{"formula": "SrMg3(CO3)4", "sg": "R32", "xc": "DFT (r2SCAN)", "second-order elastic constant C11 [GPa]": 212, "second-order elastic constant C12 [GPa]": 101, "second-order elastic constant C13 [GPa]": 62.1, "second-order elastic constant C33 [GPa]": 124, "second-order elastic constant C44 [GPa]": 38.3, "second-order elastic constant C14 [GPa]": 21.6}